{"compound": "isolated neutral C–Ba atom pair", "system": "lowest state found, φ defined by V(r) = (Z_1Z_2e²/4πε_0r)φ(r)", "method": "scalar-relativistic r2SCAN", "remark": "not checked against measurements", "screening function (0.15 Å apart)": 0.337, "screening function (0.2 Å apart)": 0.258, "screening function (0.25 Å apart)": 0.200, "screening function (0.3 Å apart)": 0.158, "screening function (0.35 Å apart)": 0.128, "screening function (0.4 Å apart)": 0.106}
{"compound": "isolated system of two neutral phosphorus atoms", "system": "lowest state found, φ defined by V(r) = (Z_1Z_2e²/4πε_0r)φ(r)", "method": "scalar-relativistic r2SCAN", "remark": "not checked against measurements", "screening function (0.4 Å apart)": 0.137, "screening function (0.45 Å apart)": 0.113, "screening function (0.5 Å apart)": 0.0924, "screening function (0.6 Å apart)": 0.0636, "screening function (0.7 Å apart)": 0.0456, "screening function (0.8 Å apart)": 0.0338}
{"compound": "isolated neutral Cl–W atom pair", "system": "lowest state found, φ defined by V(r) = (Z_1Z_2e²/4πε_0r)φ(r)", "method": "scalar-relativistic r2SCAN", "remark": "not checked against measurements", "screening function (0.3 Å apart)": 0.122, "screening function (0.35 Å apart)": 0.0947, "screening function (0.4 Å apart)": 0.0749, "screening function (0.45 Å apart)": 0.0593, "screening function (0.5 Å apart)": 0.0472, "screening function (0.6 Å apart)": 0.0311}
{"compound": "isolated neutral W–Hg atom pair", "system": "lowest state found, φ defined by V(r) = (Z_1Z_2e²/4πε_0r)φ(r)", "method": "scalar-relativistic r2SCAN", "remark": "not checked against measurements; lacks spin-orbit coupling, which matters here", "screening function (2 Å apart)": 0.000112, "screening function (2.2 Å apart)": 4.04e-05, "screening function (2.4 Å apart)": 5.1e-06, "screening function (2.6 Å apart)": -1.05e-05, "screening function (2.8 Å apart)": -1.57e-05}
{"compound": "isolated neutral O–Cl atom pair", "system": "lowest state found, φ defined by V(r) = (Z_1Z_2e²/4πε_0r)φ(r)", "method": "scalar-relativistic r2SCAN", "remark": "not checked against measurements", "screening function (0.8 Å apart)": 0.0279, "screening function (0.9 Å apart)": 0.0163, "screening function (1 Å apart)": 0.00885, "screening function (1.1 Å apart)": 0.00408, "screening function (1.2 Å apart)": 0.00110, "screening function (1.3 Å apart)": -0.000701}
{"compound": "an isolated pair of neutral Fe and Pb atoms", "system": "lowest electronic state found, the interaction energy over the bare nuclei's repulsion", "method": "scalar-relativistic r2SCAN", "remark": "not checked against measurements; lacks spin-orbit coupling, which matters here", "screening function (1.6 Å apart)": 0.000703, "screening function (1.8 Å apart)": 0.000267, "screening function (2 Å apart)": 2.3e-05, "screening function (2.2 Å apart)": -9.88e-05, "screening function (2.4 Å apart)": -0.000155}
{"compound": "an isolated pair of neutral Zn and Pd atoms", "system": "lowest electronic state found, the interaction energy over the bare nuclei's repulsion", "method": "scalar-relativistic r2SCAN", "remark": "not checked against measurements", "screening function (2.2 Å apart)": -0.000155}
{"compound": "an isolated pair of neutral Rb and Ru atoms", "system": "lowest electronic state found, the interaction energy over the bare nuclei's repulsion", "method": "scalar-relativistic r2SCAN", "remark": "not checked against measurements", "screening function (1.3 Å apart)": 0.00270, "screening function (1.4 Å apart)": 0.00186, "screening function (1.5 Å apart)": 0.00125, "screening function (1.6 Å apart)": 0.000819, "screening function (1.8 Å apart)": 0.000314, "screening function (2 Å apart)": 0.000102}
{"compound": "an isolated pair of neutral Ru and Cd atoms", "system": "lowest electronic state found, the interaction energy over the bare nuclei's repulsion", "method": "scalar-relativistic r2SCAN", "remark": "not checked against measurements", "screening function (1.4 Å apart)": 0.00191, "screening function (1.5 Å apart)": 0.00136, "screening function (1.6 Å apart)": 0.000961, "screening function (1.8 Å apart)": 0.000431, "screening function (2 Å apart)": 0.000165, "screening function (2.2 Å apart)": 4.18e-05}
{"compound": "isolated neutral Mo–Pt atom pair", "system": "lowest state found, φ defined by V(r) = (Z_1Z_2e²/4πε_0r)φ(r)", "method": "scalar-relativistic r2SCAN", "remark": "not checked against measurements", "screening function (0.35 Å apart)": 0.0810, "screening function (0.4 Å apart)": 0.0636, "screening function (0.45 Å apart)": 0.0498, "screening function (0.5 Å apart)": 0.0392, "screening function (0.6 Å apart)": 0.0255, "screening function (0.7 Å apart)": 0.0172}
{"compound": "isolated neutral Cs–Os atom pair", "system": "lowest state found, φ defined by V(r) = (Z_1Z_2e²/4πε_0r)φ(r)", "method": "scalar-relativistic r2SCAN", "remark": "not checked against measurements", "screening function (0.9 Å apart)": 0.00778, "screening function (1 Å apart)": 0.00547, "screening function (1.1 Å apart)": 0.00384}
{"compound": "an isolated pair of neutral B and Sb atoms", "system": "lowest electronic state found, the interaction energy over the bare nuclei's repulsion", "method": "scalar-relativistic r2SCAN", "remark": "not checked against measurements", "screening function (0.125 Å apart)": 0.394, "screening function (0.15 Å apart)": 0.345, "screening function (0.2 Å apart)": 0.270, "screening function (0.25 Å apart)": 0.212, "screening function (0.3 Å apart)": 0.167, "screening function (0.35 Å apart)": 0.135}